Within GGA-PBEsol, the (100) surface of Ti5Zn2Al (space group I4/mmm) (5.9 Å film) is found to have a specific surface energy of 1.99 J m-2. Neutral O in an interstitial position in GaIn2Sc3N6 (space group P-3m1) (36-atom cell) was studied in HSE, where its calculated max. energy gap near EF equals 1.506 eV and its calculated gap between the highest occupied and lowest unoccupied levels equals 1.506 eV.